Computed values

| Compound | Space group | Theory | Energy of formation [eV/atom] |
|---|---|---|---|
| MgSn5Se6 | C2/m | SOGGA | -0.55 |